* Ag2CuIn (No. 156), at 16 GPa: PET-MAD-S 1.6 (machine-learned potential) atomic volume 15.2 A^3/atom
* KRuS3 (No. 166): MACE-MPA-0 (machine-learned potential) atomic volume 24.0 A^3/atom